Computed values

PBEsol+SOC predicts that iron incorporated on the magnesium sublattice (Fe(Mg)) (site 2 of 2) in orthorhombic Mg3V2O8 [#64] (1 out of 6) has a net spin moment of the cell of 3.998 μB, a largest spin moment on one atom of 3.464 μB and a largest orbital moment on one atom, in size of 0.125 μB.
BLYP gives Sn substituting for As in BaPtAs2O8 [C2/m] (1 in 6) a net spin moment of the cell of 1 μB and a largest spin moment on one atom of 0.380 μB.